DFT results

the (001) orthorhombic Rh₆Zn₅B surface (Immm) (thickness t = 6.1 Å) was studied in r2SCAN+SOC, where its calculated electronic band gap equals 0.00 eV.
Within HSE06, the (010) monoclinic Cs₂PbSbH surface (P2₁/m) (thickness t = 9.3 Å) is found to have an E_vac − E_CBM of 2.37 eV.
The (100) surface of PbClI (P4/nmm) (9.5 Å film) was studied in r2SCAN, where its E_vac − E_VBM equals 6.80 eV.
The point defect Sc_Gd in hexagonal gadolinium oxide (P3̄m1) (sublattice concentration 1/12) was studied in HSE06, where its calculated widest band gap in the vicinity of the Fermi level equals 5.272 eV, its calculated occupied-unoccupied gap equals 5.272 eV, its net spin magnetization integrated over the cell equals 77 μB and its max. atomic spin moment m_s equals 6.845 μB. When undoped Gd2O3 (cubic, Ia-3) is measured, the band gap is 5.4 eV.
Within r2SCAN+SOC, rhombohedral SrCaPtAl (R3m) is found to have a calculated electronic band gap of 0.00 eV.
Within PBEsol, monoclinic HgAlGaSe₂ (C2/m) is found to have a longitudinal wave speed c_L in a polycrystal of 2.429 km/s, a transverse acoustic velocity v_T in polycrystalline form of 1.331 km/s and a Debye characteristic temperature from elastic data of 148.2 K.
the (112̄0) rhombohedral BaReF₆ surface (R3̄m) (thickness t = 11.2 Å) was studied in r2SCAN+rVV10, where its surface formation energy equals 0.39 J m-2.
Within LDA, the point defect Be_Al (site 1 of 2) in D022 tantalum trialuminide (I4/mmm) (doped with 16.7% beryllium) is found to have a mean density of states in a window of roughly ±0.4 eV centred on E_F of 0.283 states/eV per atom.
CaCu3Si3GeO12 (R-3) was studied in PBEsol, where its E_f equals -1.94 eV/atom.
The neutral point defect Se_Pt (next to 6 Se) in trigonal SnPt₂SSe₅ (P3m1) (supercell of 36 atoms) was studied in r2SCAN+D3(BJ), where its average nearest-neighbor outward relaxation at the defect site equals 0.140 Å and its max. displacement of host atoms equals 0.148 Å.
tetragonal Mn₂Fe₄Pt₃Ni₃ (P4mm) was studied in LDA, where its mean density of states in a window of roughly ±0.4 eV centred on E_F equals 1.054 states/eV per atom and its spin polarization near the Fermi level equals -23.53 %.
As substituting for S (site 1 of 4) in Zr2TiVS8 (P-3m1) (1 in 24) was studied in rev-vdW-DF2 (remark: doubtful: the moment doesn't fit the electron count, so bands are partly filled on this k-mesh), where its calculated occupied-unoccupied gap equals 0.000 eV.
Within MS1, the neutral point defect Al_Nb in rhombohedral TiNb₂Mo₄Al (R3̄m) (supercell of 32 atoms) is found to have a mean density of states in a window of roughly ±0.4 eV centred on E_F of 0.921 states/eV per atom.
YCuMoWO8 (P1) was studied in PET-OMat-S (machine-learned potential), where its transverse acoustic velocity v_T in polycrystalline form equals 2.817 km/s and its Debye characteristic temperature from elastic data equals 393.8 K.
The neutral point defect V_Al (site 2 of 2) in orthorhombic UNi₂Al₃ (Cmmm) (supercell of 36 atoms) was studied in BEEF-vdW, where its mean density of states in a window of roughly ±0.4 eV centred on E_F equals 1.015 states/eV per atom, its net spin magnetization integrated over the cell equals 0.000 μB and its max. atomic spin moment m_s equals 2.024 μB.
the (001) cubic RhSbS surface (P2₁3) (thickness t = 9.0 Å) was studied in LDA (remark: doubtful: the gap is so narrow that the bands may be crossed or inverted), where its calculated direct gap E_g,dir equals 0.271 eV.
Within LDA, a film with its surfaces parallel to the (100) planes of BaFeSi₃ (roughly 8 angstroms thick, using the ordered phase's crystallographic axes, outermost iron atoms replaced by copper) is found to have a work function Φ of 3.52 eV.
A neutral Mo vacancy (next to 5 Se and 1 Te) in TaMo3Se7Te (Cm) (24-atom cell) was studied in r2SCAN+rVV10, where its average nearest-neighbor outward relaxation at the defect site equals 0.059 Å and its max. displacement of host atoms equals 0.684 Å.
Within PBEsol, CsC2N5 (C2/c) is found to have a K_0 of 12 GPa.
Within PBEsol, rhombohedral Sc₈N₅ (R3̄m) is found to have a mean density of states in a window of roughly ±0.4 eV centred on E_F of 0.447 states/eV per atom.
Within SevenNet-0 (machine-learned potential), the (001) surface of SnS (P212121) (19.4 Å film) is found to have a surface formation energy of 0.12 J m-2.
Within HSE06, the (100) tetragonal YPt₅Al₂ surface (I4/mmm) (thickness t = 6.1 Å) is found to have a calculated electronic band gap of 0.00 eV.
Within PBEsol, monoclinic Mg₄Pt₂Ga₃ (C2/m) (remark: without LO-TO splitting) is found to have a top zone-centre optical mode of 309 cm^-1.
Within r2SCAN, trigonal SrCuO₆I (P312) (remark: doubtful) is found to have a hole effective mass m_h* harmonically averaged over directions of 4.316 m_0.